Calculations on gaseous Sn(O)Me2⁻ (doublet, anion of: dimethyloxotin) with ωB97X-D3(BJ) yield a net atomic charge of tin in the Hirshfeld scheme of 0.15 e, a net atomic charge of oxygen in the Hirshfeld scheme of -0.63 e, a Hirshfeld charge q(CH3) of each methyl ligand of -0.26 e, a Hirshfeld spin density on Sn of 0.49, a Hirshfeld spin density on O of 0.31 and a Hirshfeld spin population on each methyl ligand of 0.1.